Calculated properties

Task: estimate the HSE06 result for CrTiO5 (space group P4/n).
Answer: computed direct gap Eg^dir 2.81 eV

Task: estimate the PBE result for Pt/Ir(111) at +1% strain, 150 °C, 10000 Pa.
Answer: lowest energy of exchange with the subsurface layer 0.49 eV, activation energy for O + H 0.87 eV, activation energy for OH + H 0.26 eV and log₁₀ of the cleaning time t_clean in s -2.41

Q: What does r²SCAN+rVV10 give for CaNiH3(110) surface (space group Pm-3m) (alternative termination, non-spin-polarized)?
A: The surface formation energy is 1.27 J/m2.

Q: What does r²SCAN give for ZnO doped to 10^18.3 cm⁻³ with nitrogen and grown at 700 °C in 10^−0.5 bar of hydrogen with the anion chemical potential a fraction 0.9 of the way from the anion-poor to the anion-rich limit (remark: hydrogen from H2 or its compound with the anion, whichever gives it the lower chemical potential; an upper limit)?
A: The log10 of the solubility limit in cm⁻³ is 10.00.

Q: What does an independent-particle absorption spectrum (r²SCAN, shifted to HSE06's gap) give for LiCd7PdRh15O32 (space group Cm) (gap: HSE06, wavelength: 589, thickness: 500)?
A: The computed absorption onset relative to the band gap is 0.18 eV, the n at 589 nm is 2.85 and the birefringence Δn at 589 nm is 0.149.

Task: estimate the r²SCAN+rVV10 result for MoSi2N4 (space group P6_3/mmc).
Answer: theoretical density 4.85 g/cm3 and cohesive energy of the solid 6.14 eV/atom

Task: estimate the r²SCAN result for SmBe2Si2 (space group I4/mmm).
Answer: mean atomic volume 15.2 Å^3/atom

Task: estimate the r²SCAN+rVV10 result for the (010) surface of GeF2 (space group P212121).
Answer: surface formation energy 0.23 J/m2